{"compound": "tetragonal Ba4SrCa4", "space_group": "I4/mmm", "system": "(100)-oriented surface, 2 Ca termination above Ba", "method": "r²SCAN", "electron work function [eV]": 2.5}
{"compound": "orthorhombic MnFe4Si3", "space_group": "Amm2", "system": "(011)-oriented surface, 2 Si termination above 2 Fe and Fe", "method": "r²SCAN", "electron work function [eV]": 4.9}
{"compound": "tetragonal ScCu2Si2", "space_group": "I4/mmm", "system": "(001)-oriented surface, a half layer of Sc termination above Si", "method": "r²SCAN", "electron work function [eV]": 3.8}
{"compound": "monoclinic CrTi2S6", "space_group": "C2/m", "system": "(40-1)-oriented surface, S termination above Ti", "method": "r2SCAN+rVV10", "electron work function [eV]": 5.5}
{"compound": "Y2Cu2In", "space_group": "P4/mbm", "system": "(110) surface, ending in Y over 2 In", "method": "r²SCAN", "electron work function [eV]": 3.5}
{"compound": "Cr4AlB6 MAB phase", "system": "(010)-oriented surface, a half layer of Al termination above Cr", "method": "r²SCAN", "electron work function [eV]": 4.0}
{"compound": "orthorhombic LaPdGa", "space_group": "Pnma", "system": "(001)-oriented surface, Ga termination above Pd", "method": "r²SCAN", "electron work function [eV]": 3.8}
{"compound": "MnIr5", "space_group": "P2/m", "system": "(10-1) surface, ending in half a plane of Mn over Ir", "method": "r²SCAN", "electron work function [eV]": 4.8}